tetragonal SrTiN2 in P4/nmm, at a pressure of 20 GPa by PBEsol => volume 13 Å³/atom